Computed values

AlBIn2N4 in Pm, monoclinic by HSE06 hybrid DFT => calculated lowest direct bandgap 1.589 eV
ReSe4Sn in P-3m1, trigonal, at a pressure of 1 GPa by DFT-LDA => DOS within ~0.2 eV of EF 0.509 states/eV per atom, spin polarization near EF 38.69 %, maximum atom-resolved spin moment 0.807 μ_B
PdAsSe in Immm, at 20 GPa by LDA (VWN) => DOS within ~0.2 eV of EF 0.457 states/eV per atom
lithium metathiogermanate in Cc, monoclinic, sheared by +3.38% between the [001] and [010] axes by PET-OMAD-S+D3(BJ) (machine-learned potential) => total energy per atom referenced to zero strain 1.510 meV per atom, shear stress τ 0.765 GPa